First-principles data

Crystal, Symmetry, Functional, Computed offset of the absorption onset above the band gap [eV], Direct absorption edge (α = 10 μm⁻¹) [eV], Direct-transition absorption coefficient α(589 nm) [per μm], Ideal PCE at 0.5 μm absorber thickness (direct transitions only) [%]
Rb₂NiCrS₄, Fddd, r2SCAN+rVV10 shifted to the HSE06 gap, 0.26, 1.90, 11, 24.7
YAuSe₂, Pc, r2SCAN shifted to the HSE06 gap, 0.52, 1.68, 29, 18.6
Y4O4Se3, Amm2, r2SCAN shifted to the HSE06 gap, 0.29, 2.39, 0.00, 14.2
CsIn₄Br₅, I4/mmm, r2SCAN+rVV10 shifted to the HSE06 gap, 0.02, 3.09, 0.00, 17.0